Calculated properties

Y$_6$(NH$_2$)$_2$As$_5$ in C2/m was studied in r2SCAN+D4, where its magnetic moment per atom equals 0.00 μB per atom.

Within r²SCAN, La$_3$AsN in Cmcm is found to have a magnetic moment per atom of 0.00 μB per atom.

Gd$_3$InO$_6$ in R$\bar{3}$ was studied in r²SCAN, where its magnetic moment per atom equals 0.00 μB per atom.

Sc6Ta2C7 in Fm-3m was studied in DFT-LDA (remark: the magnetic order is undecided), where its magnetic moment per atom equals 0.05 μB per atom.

CsAg in Pm$\bar{3}$m was studied in r2SCAN+rVV10, where its magnetic moment per atom equals 0.00 μB per atom.

NiSiP in P2$_1$3 was studied in r²SCAN, where its magnetic moment per atom equals 0.00 μB per atom.

Within r2SCAN+rVV10, CoNiGeAs in Pmn2$_1$ is found to have a magnetic moment per atom of 0.17 μB per atom.

Within revTPSS, TaW2Pt in P4/nmm is found to have a magnetic moment per atom of 0.00 μB per atom.

Within r²SCAN, ScNbFeAl$_3$ in R$\bar{3}$m is found to have a magnetic moment per atom of 0.32 μB per atom.

Within r2SCAN+rVV10, In$_2$(CN$_2$)$_3$ in P6$_3$/mcm is found to have a magnetic moment per atom of 0.00 μB per atom.

Zr$_5$Sb$_4$ in P6$_3$/mcm was studied in r²SCAN, where its magnetic moment per atom equals 0.00 μB per atom.

Ti13Nb4O4N15 in P-3m1 was studied in GGA-PBEsol, where its magnetic moment per atom equals 0.00 μB per atom.

Ti5Au4 in I4/mmm was studied in r²SCAN, where its magnetic moment per atom equals 0.00 μB per atom.

C6H5O3N in P21 was studied in r2SCAN+rVV10, where its magnetic moment per atom equals 0.00 μB per atom.

Within r2SCAN+rVV10, Zr$_4$NbMo$_{12}$SbO$_{48}$ in P3 is found to have a magnetic moment per atom of 0.00 μB per atom.

Within r²SCAN, Sc$_3$W$_8$N$_{16}$ in R$\bar{3}$m is found to have a magnetic moment per atom of 0.00 μB per atom.